Computed values

Formula & Space group & System & Theory & Remark & Surface energy γ [J m-2] \\
\hline
Th2Ge & I4/mcm & (101) surface & PBE & - & 1.29 \\
Th4CN3(100) surface & #221 & - & r2SCAN & - & 1.17 \\
Li2Nb8Rh7Pt2(001) surface & #139 & - & r2SCAN+rVV10 & - & 0.56 \\
B2 CaPd(110) surface & - & - & r2SCAN+rVV10 & - & 0.93 \\
NaHf4P5 & C2/m & (101) surface & r2SCAN & - & 0.73 \\
Sr2PdAs2(121) surface & #71 & - & r2SCAN & - & 0.62 \\
BaRhGe3(103) surface & #107 & - & r2SCAN & - & 0.88 \\
SrSnP & P4/nmm & (001) surface & r2SCAN+rVV10 & - & 0.50 \\
Ba2PdAu(001) surface & #11 & - & r2SCAN & - & 0.34 \\
PdPtCu & P-3m1 & (0001) surface & r2SCAN & - & 1.40 \\
SrCuSb & P63/mmc & (10-10) surface & r2SCAN+rVV10 & - & 0.90 \\
GeSi10N12(211) surface & #217 & - & r2SCAN & may be polar & 2.66 \\
LaIr & Cmcm & (010) surface & PBE & - & 0.71 \\
BaPd(010) surface & #63 & - & PBE & - & 0.28 \\
CsLaRu4P4(001) surface & #123 & alternative termination & PBE & - & 0.49 \\
ThNBr (thorium nitride bromide) & #129 & (001) facet & r2SCAN+rVV10 & - & 0.23 \\
NbRe(211) surface & #221 & - & PBE & - & 3.08 \\
K2CoIrS4 & P2/m & (001) surface, no spin & r2SCAN+rVV10 & - & 0.71 \\
Ac2PdAs2(01-12) surface & #160 & - & r2SCAN & - & 1.01 \\
KAu3Sn3(100) surface & #59 & - & r2SCAN & - & 0.48 \\
MgPtAu & Cmmm & (311) surface & r2SCAN & - & 1.22 \\
YbGeTe2(210) surface & #227 & - & r2SCAN+rVV10 & perhaps lowered by a distortion & 0.68 \\
YCuTe2(20-21) surface & #186 & - & r2SCAN+rVV10 & - & 0.60 \\
damiaoite (PtIn2) & - & (111) facet & r2SCAN+rVV10 & - & 1.08 \\